DFT results

According to LAK ΔSCF on r²SCAN geometries, an O atom (neighbours Ga at 1.93 Å (which has 4 O), Zn at 1.93 Å (4 O), In at 2.10 Å (5 O), Zn at 2.34 Å (5 O); H at 2.04 Å; 1.78 Å from the defect) at an O vacancy holding one H (charge -1; as H on metal; the missing O was bonded to 1 In, 1 Ga and 2 Zn; nearest metals Ga at 1.2 Å, Ga at 1.7 Å, Ga at 2.8 Å, Zn at 3.0 Å and In at 3.3 Å) in amorphous InGaZnO4 (cooled at 3 K/ps) (remark: not checked against measurements; a learned potential made the glass; it may ionize in a larger cell; metals trap two of the electrons, and in HSE06 such forms are almost never as stable as charge +1; without the cell's charged background, about 0.2 eV higher per unit of positive charge) has an O 1s core-level binding energy shift relative to the O average in the defect-free film of -0.80 eV.